{"compound": "amorphous Al2O3 on amorphous InGaZn4O7", "system": "O atom (bonded to 2 Al at 1.77 to 1.82 Å and 1 In at 2.32 Å; bonded to the added In; 1.8 Å into the amorphous Al2O3 from the interface) at In on Al's site (charge 0; 2.1 Å into the amorphous Al2O3 from the interface) in a stack", "method": "HSE06 ΔSCF", "remark": "atoms' shifts narrowly missed their lab check; one small model of the interface", "core-level O 1s binding-energy shift (relative to the same atom without the defect) [eV]": 0.42}